First-principles data

1. CuInO₂ in P3m1, (11-20) surface, 3.4 Å thick film: revPBE ionization potential 4.91 eV
2. AlAs, (110) film, about 10 Å thick, with Sb for the outermost As: PBE0@PBE ionization potential 5.46 eV